Computed values

HfPtS4 (P2/m), sheet, 2 layers | DFT-PBEsol (remark: doubtful: the cells may differ in a second way, such as a distortion that only some of them made, so their differences needn't come from the stated change) | directional harmonic mean hole mass ⟨1/mh*⟩⁻¹: 0.599 m0
LiPdAgIn (F-43m) | DFT-PBEsol | unit cell dimension a: 6.370 Å | ρ: 8.637 g/cm3 | nearest-neighbor distance averaged over all atoms: 2.758 Å | minimum nearest-neighbour distance: 2.758 Å
SnO2 (P3121) | DFT-PBEsol (remark: doubtful: it includes the strain energy of another functional's geometry) | formation energy from the elements: -1.30 eV per atom [measured: SnO2 (rutile, P42/mnm): formation enthalpy = -138.8 kcal/mol]
Ga2TeSe (P-3m1), ultrathin sheet, layer count 1 | MS2 (remark: doubtful) | valence band maximum below the vacuum level: 5.59 eV
TiMo (Cmmm), (100) surface, 11.1 Å film | PBE+rVV10L | work function Φ: 3.82 eV
tetragonal LaC2(001) surface (I4/mmm), 13.1 Å slab | DFT-PBEsol | work function Φ: 4.14 eV
NbWSe2Te2 (P-6m2), substitutional phosphorus on the selenium site, 1 out of 8 | rev-vdW-DF2 (remark: doubtful: it includes the strain energy of another functional's geometry) | ΔE_sub: 0.95 eV
SnBiSbTe4 (C2/m) | MACE-MPA-0 (machine-learned potential) (remark: doubtful: it includes the strain energy of another functional's geometry) | formation energy from the elements: -0.24 eV per atom